DFT results

compound; symmetry; system; functional; remark; result
Au2Ge2Se5; P-3m1; -; PBE+SOC; doubtful; average DOS within approximately ±0.2 eV of the Fermi level 0.482 states/eV per atom
Ga4NAsSb2; R3m; -; r2SCAN; -; average DOS within approximately ±0.2 eV of the Fermi level 0.166 states/eV per atom
L12 TaCo3; Pm-3m; at p = 3 GPa; PBE; -; "average DOS within approximately ±0.2 eV of the Fermi level 0.972 states/eV per atom; mean magnitude of the group velocity on the Fermi surface 2.491 10⁵ m/s"
CsCl-type RuSi; -; -; RPBE; doubtful: the k-mesh, or the interpolation on it, may be too coarse; average DOS within approximately ±0.2 eV of the Fermi level 0.142 states/eV per atom
Ba2SbTaO6; P4/mmm; -; PBEsol; -; average DOS within approximately ±0.2 eV of the Fermi level 0.117 states/eV per atom
Zr2Sn2SSe7; -; two-dimensional crystal, uniaxial strain of +2.4% in the sheet plane, transverse to the shortest primitive vector, no Poisson relaxation; PBEsol; -; "average DOS within approximately ±0.2 eV of the Fermi level 0.188 states/eV per atom; strain energy per atom 3.541 meV atom⁻¹; 2D uniaxial stress σ (positive in tension) 1.217 N/m"
Ti3Zr2N5 (titanium zirconium nitride); R-3m; -; revPBE; -; average DOS within approximately ±0.2 eV of the Fermi level 0.380 states/eV per atom
double perovskite La2CrFeO6; R-3; -3% uniaxial strain along [0001]; WC; not the ground state; "average DOS within approximately ±0.2 eV of the Fermi level 0.590 states/eV per atom; spin polarization near the Fermi level 15.18 %; maximum atom-resolved spin moment 3.637 μB"
InTe; Fm-3m; at 1 GPa; PBE; -; average DOS within approximately ±0.2 eV of the Fermi level 0.480 states/eV per atom
Hf2WMoN4 (hafnium tungsten molybdenum nitride); C2/m; at p = 1.5 GPa; AM05; -; average DOS within approximately ±0.2 eV of the Fermi level 0.247 states/eV per atom
MoFe intermetallic; Cmme; -; PBEsol; -; "average DOS within approximately ±0.2 eV of the Fermi level 0.760 states/eV per atom; spin polarization near the Fermi level 0.89 %; maximum atom-resolved spin moment 2.215 μB"
PbSi (lead silicide); F-43m; -; r2SCAN; -; average DOS within approximately ±0.2 eV of the Fermi level 0.079 states/eV per atom